DFT results

| compound | space group | case | theory | remark | result |
|---|---|---|---|---|---|
| triclinic Ga4InAsPSb3 | P1 | - | MACE-MPA-0 (machine-learned potential) | - | lowest zone-center optical phonon frequency (negative if imaginary) 42.76 cm^-1 |
| orthorhombic VW4B6 | Cmmm | - | PET-MAD-S 1.6 (machine-learned potential) | - | lowest zone-center optical phonon frequency (negative if imaginary) 95.83 cm^-1 |
| cubic BiBa2AsO6 | Fm-3m | - | PBEsol | doubtful | lowest zone-center optical phonon frequency (negative if imaginary) -35.08 cm^-1 |
| tetragonal HfZrPb2O6 | P4mm | - | PBEsol | - | lowest zone-center optical phonon frequency (negative if imaginary) -56.19 cm^-1; mean clamped-ion dielectric constant 6.168; directionally averaged long-wavelength refractive index 2.484; extraordinary minus ordinary refractive index -0.076 |
| orthorhombic ZnSn2S2Se | Cmc2_1 | - | MACE-MPA-0 (machine-learned potential) | - | lowest zone-center optical phonon frequency (negative if imaginary) 35.95 cm^-1 |
| C4Br4S3 | P-1 | - | rVV10 | - | lowest zone-center optical phonon frequency (negative if imaginary) 26.20 cm^-1 |
| orthorhombic lithium uranate | Cmmm | - | r2SCAN | - | lowest zone-center optical phonon frequency (negative if imaginary) -110.5 cm^-1 |
| cubic La2CaO4 | Fd-3m | - | PBEsol | - | lowest zone-center optical phonon frequency (negative if imaginary) 47.89 cm^-1; mean clamped-ion dielectric constant 3.929; directionally averaged long-wavelength refractive index 1.982; extraordinary minus ordinary refractive index 0.000 |
| tetragonal TiAgBaNaS4 | I-4 | - | PET-OMat-S (machine-learned potential) | - | lowest zone-center optical phonon frequency (negative if imaginary) 21.52 cm^-1 |
| triclinic C14H16Cu2N8S4 | P-1 | at 2 GPa | rVV10 | - | lowest zone-center optical phonon frequency (negative if imaginary) 69.33 cm^-1 |
| trigonal NiRbO6I | P312 | - | PBEsol | - | lowest zone-center optical phonon frequency (negative if imaginary) 68.94 cm^-1 |
| rhombohedral GaAlN2 | R-3m | - | SevenNet-0 (machine-learned potential) | - | lowest zone-center optical phonon frequency (negative if imaginary) 194.3 cm^-1 |